Computed values

rhombohedral Sr2OsBiO6 in R-3 by PBEsol -> calculated band gap 0.0 eV
orthorhombic Ba2SrCdTe4 in Imma, Imma-ordered, unlike-pair fraction 62% by M06-2X -> calculated band gap 3.9 eV
trigonal ZnBr2 (zinc bromide) in P-3m1 by HSE06 -> calculated band gap 4.1 eV
KAlSe2 in I4/mcm, +2.4% biaxial strain in the (001) plane by HLE17 -> calculated band gap 3.7 eV